[DFT (r2SCAN)] amorphous InGaZnO4 generated with a cooling rate of 270 K/ps, In atom (bonded to 5 O; to 6 O without the defect; 3.53 Å from the defect) at interstitial H (charge -1; as a hydroxyl; nearest metals Zn at 2.6 Å, Zn at 2.7 Å, Zn at 2.8 Å, In at 2.9 Å and In at 3.3 Å) (remark: not checked against measurements; a learned potential made the glass; metals trap two of the electrons, and in HSE06 such forms are almost never as stable as charge +1; includes a lasting rearrangement of the glass; without the cell's charged background, about 0.2 eV higher per unit of positive charge; with the core hole its sign may differ): ΔEB(In 1s, initial state) with respect to the pristine-film In average = 0.28 eV, defect-induced initial-state shift in the In 1s binding energy of the same atom = 0.09 eV
[DFT (r2SCAN)] amorphous oxide with a metal composition of In:Ga:Zn = 4:2:3, In atom (bonded to 5 O and 1 H; to 6 O without the defect; 2.27 Å from the defect) at an O vacancy holding one H (charge -1; as H on metal; the missing O was bonded to 3 In and 1 Zn; nearest metals In at 2.2 Å, In at 2.2 Å, Zn at 2.3 Å, In at 2.3 Å and Ga at 3.2 Å) (remark: not checked against measurements; a learned potential made the glass; it may ionize in a larger cell; metals trap two of the electrons, and in HSE06 such forms are almost never as stable as charge +1; without the cell's charged background, about 0.2 eV higher per unit of positive charge; with the core hole its sign may differ): ΔEB(In 1s, initial state) with respect to the pristine-film In average = -0.03 eV, defect-induced initial-state shift in the In 1s binding energy of the same atom = 0.28 eV
[DFT (r2SCAN)] In-Ga-O in the amorphous phase (In:Ga at. ratio 3:1), In atom (bonded to 6 O; 3.47 Å from the defect) at interstitial H (charge -1; as H on metal; nearest metals Ga at 1.7 Å, In at 1.7 Å, Ga at 2.6 Å, In at 2.9 Å and In at 3.4 Å) (remark: not checked against measurements; a learned potential made the glass; usually not the lowest form at this charge; includes a lasting rearrangement of the glass; without the cell's charged background, about 0.2 eV higher per unit of positive charge; with the core hole its sign may differ): ΔEB(In 1s, initial state) with respect to the pristine-film In average = 0.13 eV, defect-induced initial-state shift in the In 1s binding energy of the same atom = 0.00 eV
[DFT (r2SCAN)] In-Zn-O in the amorphous phase (In:Zn at. ratio 1:1), In atom (bonded to 6 O; to 5 O without the defect; 3.82 Å from the defect) at an O vacancy (charge +2; the missing O was bonded to 3 In and 1 Zn; nearest metals Zn at 2.1 Å, In at 2.2 Å, In at 2.5 Å, In at 2.7 Å and Zn at 3.4 Å) (remark: not checked against measurements; a learned potential made the glass; without the cell's charged background, about 0.2 eV higher per unit of positive charge; with the core hole its sign may differ): ΔEB(In 1s, initial state) with respect to the pristine-film In average = 0.00 eV, defect-induced initial-state shift in the In 1s binding energy of the same atom = -0.11 eV
[DFT (r2SCAN)] amorphous oxide with a metal composition of In:Ga:Zn = 10:1:1, In atom (neighbours O at 2.08, 2.11, 2.11, 2.24, 2.29 and 2.52 Å; nearest metal Ga at 3.18 Å; 2.52 Å from the defect) at interstitial H (charge +1; as a hydroxyl; nearest metals In at 2.5 Å, In at 2.6 Å, In at 2.7 Å, In at 2.9 Å and In at 3.1 Å) (remark: not checked against measurements; a learned potential made the glass; includes a lasting rearrangement of the glass; without the cell's charged background, about 0.2 eV higher per unit of positive charge; with the core hole its sign may differ): ΔEB(In 1s, initial state) with respect to the pristine-film In average = 0.33 eV, defect-induced initial-state shift in the In 1s binding energy of the same atom = 0.31 eV
[DFT (r2SCAN)] am-In2O3, In atom (bonded to 5 O; to 6 O without the defect; 3.22 Å from the defect) at interstitial H (charge -1; as a hydroxyl; nearest metals In at 2.7 Å, In at 2.9 Å, In at 2.9 Å, In at 3.0 Å and In at 3.2 Å) (remark: not checked against measurements; a learned potential made the glass; the structure isn't a minimum in HSE06; it may ionize in a larger cell; metals trap two of the electrons, and in HSE06 such forms are almost never as stable as charge +1; includes a lasting rearrangement of the glass; without the cell's charged background, about 0.2 eV higher per unit of positive charge; with the core hole its sign may differ): ΔEB(In 1s, initial state) with respect to the pristine-film In average = -0.10 eV, defect-induced initial-state shift in the In 1s binding energy of the same atom = -0.35 eV
[DFT (r2SCAN)] amorphous In-Ga-Zn oxide (In:Ga:Zn = 3:1:2), In atom (bonded to 5 O; 3.78 Å from the defect) at an O vacancy (charge 0; the missing O was bonded to 1 In and 3 Zn; nearest metals In at 1.7 Å, Zn at 2.0 Å, Zn at 2.3 Å, Zn at 2.5 Å and Zn at 3.4 Å) (remark: not checked against measurements; a learned potential made the glass; it may ionize in a larger cell; with the core hole its sign may differ): ΔEB(In 1s, initial state) with respect to the pristine-film In average = 0.33 eV, defect-induced initial-state shift in the In 1s binding energy of the same atom = 0.14 eV
[DFT (r2SCAN)] amorphous oxide with a metal composition of In:Ga:Zn = 5:1:3, In atom (neighbours O at 2.02, 2.07, 2.08, 2.15 and 2.25 Å; nearest metal In at 3.12 Å), defect-free, quenched sample 2 (remark: not checked against measurements; a learned potential made the glass): ΔEB(In 1s, initial state) with respect to the pristine-film In average = -0.24 eV